| crystal | symmetry | case | functional | remark | result |
|---|---|---|---|---|---|
| ordered GaTe0.5S0.5 | R3m | - | DFT (LDA) | - | m_e* 0.22 m_0 |
| A15 Nb3Au | - | under biaxial strain of -0.5% in the (110) plane | DFT-PBEsol | - | lowest zone-centre optic mode frequency (negative when imaginary) 83.03 cm^-1 |
| Al2PSb | P-4m2 | -1% biaxial strain in the (110) plane | optPBE-vdW | - | strain energy E_s 1.628 meV atom⁻¹; direction-averaged in-plane stress σ_ip (positive for tension) -1.018 GPa |
| GaAl4PN4 | P1 | - | DFT (r2SCAN) | - | static ε_r 9.7 |
| RbMgBi | P4/nmm | under biaxial strain of -0.75% in the (110) plane | PET-OMat-S (machine-learned potential) | without LO-TO splitting | highest phonon wavenumber at q = 0 (without LO–TO splitting) 230 cm^-1 |
| BaBi | P-6m2 | - | r2SCAN+D3(BJ) | - | V/N 45.2 Å3/atom |
| 2H-GaP | - | ε_[11-20] = +1.6%, uniaxial | GFN1-xTB (tight binding) | - | strain energy E_s 1.833 meV atom⁻¹; stress along the uniaxial loading direction (positive for tension) 1.614 GPa |
| InGa3P2Sb2 | Pm | - | PET-OMat-S (machine-learned potential) | - | lowest zone-centre optic mode frequency (negative when imaginary) 28.81 cm^-1 |
| CsKCaH4 | I4mm | - | PBEsol+D3(BJ) | - | B_0 20 GPa |
| chalcopyrite MgGeSb2 | - | under 1.5 GPa | hybrid DFT (HSE06) | - | theoretical minimum direct band gap 1.125 eV |
| LaTiNi2 | Amm2 | - | DFT (r2SCAN) | - | average band velocity magnitude at E_F 2.673 10⁵ m/s; directionally averaged bare plasma frequency 3.654 eV; ⟨ρλ⟩ (orientational average) 11.67 10⁻¹⁶ Ω m² |
| AgCu2AlO4 | I-42m | - | PBEsol+SOC | - | theoretical band gap E_g 0.00 eV |